Calculated properties

When Si_Al with added H near the a-Al2O3/a-InGaZnO4 interface (0.9 Å into the a-Al2O3 from interface 1) is calculated with TASK (remark: one site in one model; a metastable level in HSE06; the passivant doesn't stay bonded at the defect; the same calculation in HSE06 missed its lab check), the thermodynamic charge-state transition energy (+1/0) measured from the valence band top of amorphous InGaZnO4 is 0.66 eV.

When Ga_i near the amorphous SiO2/amorphous InGaZnO4 interface, model 2 (0.5 Å into the amorphous InGaZnO4 from interface 2, bonded to 5 O at charge +3, bonded to 1 In + 3 O at charge +1) is calculated with TASK (remark: one site in one model; the glass itself may hold the carrier; includes a wider rearrangement of the stack; the defect moves or rebonds away from this site; not converged with the cell's size; its depth differs with its charge; the same calculation in HSE06 missed its lab check), the thermodynamic charge-state transition energy (+3/+1) measured from the valence band top of amorphous InGaZnO4 is 2.07 eV.